Calculated properties

PET-MAD-S 1.6 (machine-learned potential) predicts that Ca2LaGaN (P4/mmm) has a volume per atom of 24 Å3/atom. r2SCAN+D3(BJ) predicts that IBr₃Cl₄ (Pm, no. 6) has a formation energy per atom of -0.3 eV/atom. r2SCAN meta-GGA gives Pb5S3Se2 (C2/m) (remark: doubtful) a mh* (harmonic average over directions) of 0.143 m_0. SOGGA11 gives Nb₂WTaC₄ (Cm, no. 8) a volume per atom of 11 Å3/atom. HISS predicts that ordered Sn₀.₅Ge₀.₅ (F4̄3m, no. 216) has a highest phonon frequency at q = 0 for the cell used in the calculation of 252.8 cm-1. DFT (PBEsol) predicts that CaCu₂SiS₄ (I4̄2m, no. 121) (+1.6% uniaxial strain along [100]) has a volume per atom of 19 Å3/atom. optPBE-vdW predicts that rock-salt TiN (Fm3̄m, no. 225) (+1% biaxial strain in the (001) plane) has an in-plane ρ0 × λ (⊥ c) of 6.258 10⁻¹⁶ Ω m², a ρ × λ parallel to the c axis of 6.074 10⁻¹⁶ Ω m², a total energy per atom referenced to zero strain of 3.708 meV/atom and an avg. in-plane stress (+ = tension) of 6.132 GPa. DFT-LDA predicts that PtZn₂In (I4̄m2, no. 119) has a formation energy per atom of -0.3 eV/atom.